compound & system & theory & remark & result \\
\hline
M-phase (P21/c) Hf$_{0.5}$Zr$_{0.5}$O$_{2}$ (001) film with 6 layers of metal ions and vacuum on both sides & Hf and Zr in alternate planes, 2×1 cell, bare, doped with 1 Ge for Hf per 53 Å² cell, dopants in the outermost cation layer at the face with the lower vacuum level before doping & PBEsol on r2SCAN+rVV10 geometries & not checked against measurements; includes a lasting rearrangement of the host & energy of solution of germanium from rutile GeO$_{2}$, forming monoclinic HfO$_{2}$ -0.525 eV per Ge; doping-induced change in the work function difference between faces (initially higher vacuum-level face minus initially lower) -0.61 eV \\
a free-standing (001) film of 6 cation layers cut from antipolar orthorhombic (Pbca) ZrO2 & indexed on a 10.1 × 5.3 × 5.1 Å cell, bare, doped with 1 Ge for Zr per 53 Å² cell, dopants in the middle layers & r2SCAN+rVV10 & not checked against measurements & energy of solution of germanium from rutile GeO$_{2}$, forming monoclinic ZrO$_{2}$ 1.114 eV per Ge; magnitude of the dopant-induced change in the vacuum potential step across the slab 0.14 eV \\
free-standing rutile (P42/mnm) TiO$_{2}$(110) slab with 6 cation layers & unpassivated slab, 2×1 in-plane supercell, 1 Ge in place of Ti per 38 Å², dopants mid-slab & LDA on r2SCAN+rVV10 geometries & not checked against measurements & solution energy (taking up rutile GeO2 and giving off rutile TiO2) 0.351 eV per Ge; magnitude of the dopant-induced change in the vacuum potential step across the slab 0.02 eV \\